Simulation summary

Within TASK, BiMnO4 [I41/amd] (UUDD spin arrangement) is found to have a net magnetic moment μ of 0.0 Bohr magnetons per atom. barium vanadium trisulfide (BaVS3) [Pm-3m] (at a pressure of 4 GPa) was studied in GGA-PBEsol (remark: doubtful), where its net magnetic moment μ equals 0.1 Bohr magnetons per atom. Within HSE, Ge2MnSe4 [C2/m] (spins parallel) is found to have a net magnetic moment μ of 0.5 Bohr magnetons per atom. Within HSE, Ag2Ni7 [P-62m] (remark: doubtful: the cell isn't fully relaxed) is found to have a net magnetic moment μ of 0.8 Bohr magnetons per atom.